Simulation summary

## Cr2SiO4 (Fddd)
r2SCANh results
net magnetic moment: 0.00 μB per atom

## Ti3Sn7O20 (Cmmm)
r2SCAN+rVV10 results
net magnetic moment: 0.00 μB per atom

## WMo4 (C2/m)
r2SCAN results
net magnetic moment: 0.00 μB per atom

## Nb2NiAs (P21/m)
r2SCAN results
net magnetic moment: 0.00 μB per atom

## ZnInAlS4 (I-4)
r2SCAN+rVV10 results
net magnetic moment: 0.00 μB per atom

## SrO (P63/mmc)
r2SCANh results
net magnetic moment: 0.00 μB per atom

## Th2CI3 (Ibam)
r2SCAN results
net magnetic moment: 0.00 μB per atom

## AgGa5S8 (P-4)
HSE06 results
net magnetic moment: 0.00 μB per atom

## MgIn2N2 (R-3m)
r2SCAN+rVV10 results
net magnetic moment: 0.00 μB per atom

## VTe (P4/nmm)
r2SCAN+rVV10 results
net magnetic moment: 0.00 μB per atom

## BaPd2In (Pmmn)
r2SCAN results
net magnetic moment: 0.00 μB per atom

## Tb2FeCo2 (Cmce)
r2SCAN results
remark: 4f moments left out
net magnetic moment: 0.00 μB per atom

## Y5Pb3 (P63/mcm)
r2SCAN results
remark: the magnetic order is undecided
net magnetic moment: 0.05 μB per atom

## MgTe (F-43m)
r2SCAN results
net magnetic moment: 0.00 μB per atom

## KScTe4 (P4/nbm)
r2SCAN results
net magnetic moment: 0.00 μB per atom

## CdSc8S4 (I4/m)
r2SCAN results
net magnetic moment: 0.00 μB per atom